Simulation summary

sinoite (disilicon dinitride oxide), (100) in-plane biaxial strain of +1%; GGA-PBEsol (remark: without LO-TO splitting); ω_max(Γ): 1063 cm⁻¹
B4N3P (P-6m2); PBE+D3(BJ); lowest optical phonon frequency at Γ (imaginary shown as negative): -494.5 cm⁻¹